DFT results

r2SCAN with spin–orbit coupling predicts that free holes in orthorhombic RuB2 (remark: The undoped crystal's own electrons and holes change the coefficient by 10 μV/K or more up to 10²¹ per cm³ at 300 K, up to 10²¹ at 600 K and up to 10²¹ at 900 K, and the second set's often at heavier doping and lower temperature too. Those values, of which some even have their sign reversed, hang on the overlap, and on giving electrons and holes the same relaxation time. r2SCAN can close a real gap. HSE06 gives these bands no gap) has a thermoelectric power (TEP) at 900 K with doping of 1e+18 per cubic centimetre of -3 μV K⁻¹, a thermoelectric power (TEP) at 900 K with doping of 1e+19 per cubic centimetre of -3 μV K⁻¹, a thermoelectric power (TEP) at 900 K with doping of 1e+20 per cubic centimetre of -2 μV K⁻¹ and a thermoelectric power (TEP) at 900 K with doping of 1e+21 per cubic centimetre of 0 μV K⁻¹.
HSE06 with spin–orbit coupling predicts that n-type carriers in YSc3S6 (space group P2_1/m, #11) has a thermoelectric power (TEP) at 900 K with doping of 1e+18 per cubic centimetre of -602 μV K⁻¹, a thermoelectric power (TEP) at 900 K with doping of 1e+19 per cubic centimetre of -404 μV K⁻¹, a thermoelectric power (TEP) at 900 K with doping of 1e+20 per cubic centimetre of -210 μV K⁻¹ and a thermoelectric power (TEP) at 900 K with doping of 1e+21 per cubic centimetre of -55 μV K⁻¹.